According to HSE06, orthorhombic RbNa2Bi (100) (Pmmn) (10.9 Å slab) has an EA of 2.87 eV.
At the PBEsol level, tetragonal Au2Cu (001) (I4/mmm) (16.5 Å slab) shows an electronic density of states near the Fermi level (within about 0.2 eV) of 0.274 states/eV per atom.
At the PET-OMAD-S (machine-learned potential) level, a neutral Ta interstitial in monoclinic Ta3RuSe8 (Cm) (relative to the pure elements, supercell of 24 atoms) (remark: doubtful: it includes the strain energy of another functional's geometry) shows a formation energy of 0.11 eV.
At the PBEsol+SOC level, substitutional Ga on the Ge site in spinel GeCu2O4 (I41/amd) (1 of 4 replaced) (remark: doubtful) shows a total spin moment per cell of 0.002 μB, a largest on-site spin moment of 0.459 μB and a largest absolute orbital contribution to an atom's magnetic moment of 0.028 μB.
According to SevenNet-0 (machine-learned potential), substitutional Cl on the F site (site 1 of 2) in monoclinic In2TiF6 (C2/m) (1 of 18 replaced) has a substitution energy of 2.05 eV.
According to r2SCAN+SOC, substitutional Sn on the In site in trigonal Hf3Rh2In3 (P31m) (1 of 18 replaced) (remark: doubtful: it includes the strain energy of another functional's geometry) has a substitution energy of -0.04 eV.
At the PBEsol level, tetragonal NiAuIn4 (P4/mmm) shows an electronic density of states near the Fermi level (within about 0.4 eV) of 0.390 states/eV per atom.
According to MS1, substitutional Pb on the Mg site (site 3 of 3) in tetragonal Mg3NbIr4 (P4/mmm) (1 of 12 replaced) (remark: doubtful: it includes the strain energy of another functional's geometry) has a substitution energy of 1.51 eV.
At the SCAN level, monoclinic W4SeS7 (Cm) (remark: doubtful: it includes the strain energy of another functional's geometry) shows an energy of mixing ΔE_mix (reference states: WSe2 and WS2, both in space group P63/mmc) of 1.706 meV/atom.
At the r2SCAN level, tetragonal Ir3Rh2 (I4/mmm) shows a mean atomic volume of 14.0 A^3/atom.
At the HSE03 level, the (001) surface of Cr2TeO6 (P42/mnm) (13.7 Å film) shows a largest on-site spin moment of 2.608 μB.
At the HSE06 level, a neutral Tl interstitial in rhombohedral Na2AgTlF6 (R3) (30-atom supercell) shows a calculated width of the largest electronic gap close to E_F of 1.072 eV and a calculated energy gap between occupied and unoccupied states of 0.799 eV.
According to r2SCAN-L, tetragonal CaLaCo4Ge4 (101) (P4/mmm) (14.8 Å slab) (remark: doubtful: it includes the strain energy of another functional's geometry) has an E_surf of 1.41 J/m^2.
At the r2SCAN+SOC level, the (11-20) surface of Rb4BeP2 (R-3m) (11.5 Å film) (remark: doubtful: it includes the strain energy of another functional's geometry) shows an E_surf of 0.31 J/m^2.
At the r2SCAN level, a neutral Ta vacancy defect (next to 13 Ta and 1 Ti) in tetragonal Ti2Ta5 (I4/mmm) (35-atom supercell) shows a mean outward NN displacement Δr around the defect of -0.062 Å and a maximum change in position of a host atom of 0.275 Å.
According to mBEEF, a neutral Ce vacancy defect in tetragonal CeOsSi3 (I4mm) (25-atom supercell) has an electronic density of states near the Fermi level (within about 0.4 eV) of 0.935 states/eV per atom.
At the PBEsol level, tetragonal Ni2Cu (I41/amd) shows a ΔH_f of 0.04 eV/atom.
According to LDA, a (010) surface slab of CdNiF4 (~10 Å thick ({110} of the parent tetragonal lattice), outermost F replaced by Br) has a work function of 5.46 eV.
At the rev-vdW-DF2 level, tetragonal La8Rh5Ag (I-4) shows an electronic density of states near the Fermi level (within about 0.4 eV) of 0.614 states/eV per atom.
According to PBEsol, the (10-11) surface of Ir2Pd3 (R-3m) (4.7 Å film) has an electronic density of states near the Fermi level (within about 0.2 eV) of 1.354 states/eV per atom.
According to r2SCAN, Mg substituting for Pt in L12 Fe3Pt (Pm-3m) (1 in 8) has an electronic density of states near the Fermi level (within about 0.4 eV) of 0.846 states/eV per atom, a spin polarization around the Fermi energy of -72.56 %, a total spin moment per cell of 73.04 μB and a largest on-site spin moment of 3.060 μB.
According to rVV10, a neutral In vacancy defect (site 2 of 6) in trigonal In3GaSe2S2 (P3m1) (relative to the pure elements, supercell of 48 atoms) has a formation energy of 2.02 eV.
According to r2SCAN, a (110) film of CeC2 (about 10 Å thick, with Ca for the outermost Ce) (remark: doubtful) has a work function of 2.86 eV.
According to HSE06, the (100) surface of La2Ni2Zn (Immm) (6.5 Å film) has a work function of 2.70 eV.
At the r2SCAN level, substitutional Sb on the Mn site in cubic MnNi3S4 (P-43m) (1 of 4 replaced) shows a substitution energy of 4.99 eV.
At the HSE06 level, a neutral La vacancy defect (next to 1 As, 2 Bi and 3 Se) in monoclinic La4BiAsSe2 (P2/m) (32-atom supercell) shows an electronic density of states near the Fermi level (within about 0.4 eV) of 0.283 states/eV per atom.
At the BEEF-vdW level, a two-dimensional (2D) nanosheet of tetragonal Ca2FeO3Br (P4/nmm) (layer count 1) (remark: not the ground state; doubtful: it includes the strain energy of another functional's geometry) shows a ΔH_f of -2.25 eV/atom.
At the r2SCAN level, the (110) surface of VMnGa (I4mm) (12.6 Å film) shows an electronic density of states near the Fermi level (within about 0.2 eV) of 0.688 states/eV per atom.
According to r2SCAN, a neutral Pt-on-Fe antisite in FePt4Ni3 (I4/mmm) (32-atom cell, from the pure elements) has a formation energy of 1.08 eV.
According to r2SCAN, orthorhombic LiMgInO3 (Imm2) has an a of 3.098 Å, a unit-cell parameter b of 4.265 Å and a c of 9.286 Å.
At the r2SCAN+rVV10 level, the (110) surface of La2NiSn4 (Amm2) (6.4 Å film) (remark: doubtful: it includes the strain energy of another functional's geometry) shows an E_surf of 1.01 J/m^2.
At the r2SCAN level, Bi substituting for W in WP2 (Cmc21) (1 in 12) shows a substitution energy of 5.42 eV.